amorphous HfO2 with 6.7 OH per nm², reaction O-H* + acetone → O-(acetone·H)*, 1.19 nm² cell by ωB97M-V//r2SCAN+rVV10 (remark: not checked against measurements; includes a surface proton's move; one patch of a glass that a learned potential made) -> adsorbed-product state energy with respect to the isolated reactants -0.47 eV
(0001)-oriented hexagonal La2O3 with a hydroxyl-terminated surface carrying 10.0 OH sites per nm², reaction HfCl4 → HfCl3* + Cl* at a full inhibitor layer of butanethiol (bound by BuSH + OH* → C4H9S* + H2O; 5.8 per nm²), less one molecule per cell,, 1.20 nm² cell by r2SCAN+rVV10 (remark: not checked against measurements; other bonds change too; the inhibitors move aside, over an unknown barrier; the slab has a lower form; the surface has many forms, and lower ones may exist) -> adsorbed-product state energy with respect to the isolated reactants -1.46 eV
clean TiN(100), reaction Y(MeCp)3 → Y(MeCp)2* + MeCp* (Y(MeCp)3 = tris(methylcyclopentadienyl)yttrium), 1.16 nm² cell by optB88-vdW//r2SCAN+rVV10 (remark: not checked against measurements; the path was followed in a higher electronic state) -> adsorbed-product state energy with respect to the isolated reactants -1.36 eV
amorphous WO3 with 4.1 OH/nm² (model of the native oxide on W), reaction O-H* + Hf(NMe2)4 → O-Hf(NMe2)3* + HNMe2 (Hf(NMe2)4 = tetrakis(dimethylamido)hafnium) at a full inhibitor layer of 3-hexyne (bound by hexyne + H* → C6H11*; 2.7 per nm²), less one molecule per cell,, 1.46 nm² cell by rev-vdW-DF2//r2SCAN+rVV10 (remark: not checked against measurements; one patch of a glass that a learned potential made; other bonds change too) -> adsorbed-product state energy with respect to the isolated reactants -1.04 eV, net reaction energy with reactants and products at infinite separation -0.35 eV